According to hybrid DFT (HSE06), a (11-20)-oriented Al4 Co1 Ir1 Rh2 surface (space group #166) (d_slab = 10.4 Å) (remark: doubtful: it includes the strain energy of another functional's geometry) has a γ_surf of 2.2 J/m2. At the DFT (LDA) level, a (110)-oriented Ga1 Ru2 W1 surface (space group #123) (d_slab = 4.2 Å) (remark: doubtful: it includes the strain energy of another functional's geometry) shows a γ_surf of 2.6 J/m2. According to HSE12s, Ba1 Fe1 I1 O6 (space group #149) (remark: not the ground state) has a calculated band gap of 3.8 eV. At the rMS-RPBEl level, F2 Mo1 O8 P2 W1 (space group #2) (remark: doubtful: it includes the strain energy of another functional's geometry) shows an excess enthalpy over a mechanical mixture of C2/c WPO4F and C2/c MoPO4F of -59.19 meV atom⁻¹. According to hybrid DFT (HSE06), the (110) surface of Y2NiF8 (space group C2/m) (11.0 Å film) has an electron affinity of 1.6 eV. According to hybrid DFT (HSE06), a (100)-oriented Br5 Cs1 Mg1 Rb2 surface (space group #71) (d_slab = 5.2 Å) has a mean nearest-neighbour (NN) spacing of 2.896 Å, a film thickness measured between the outermost atomic centers of 4.334 Å and a minimum nearest-neighbour distance of 2.587 Å. At the hybrid DFT (HSE06) level, the (11-20) surface of SrNi2Ge (space group R-3m) (6.1 Å film) (remark: doubtful: it includes the strain energy of another functional's geometry) shows a γ_surf of 1.2 J/m2. According to DFT (PBEsol), a neutral Ca vacancy in Ca1 P4 Sr2 (space group #9) (vs. pure elements, 28 atoms/cell) has an energy of formation of 4.2 eV. According to hybrid DFT (HSE06), the (001) surface of SrCa2Ir (space group Cmcm) (4.6 Å film) has an average DOS within approximately ±0.2 eV of the Fermi level of 0.483 states/eV per atom. At the DFT (r2SCAN) level, a (100)-oriented Hf2 Te1 surface (space group #12) (d_slab = 15.1 Å) shows a workfunction of 4.0 eV. At the hybrid DFT (HSE06) level, a (11-20)-oriented film of Bi1 I1 Sr2 (around 10 Å in thickness, indices relative to the ordered structure's axes, outermost Bi exchanged for Sb) shows a calculated smallest direct gap of 1.486 eV. At the DFT (r2SCAN) level, a (11-20)-oriented Cu2 Ga2 Mg1 Sr1 surface (space group #164) (d_slab = 8.5 Å) shows an average DOS within approximately ±0.2 eV of the Fermi level of 0.381 states/eV per atom.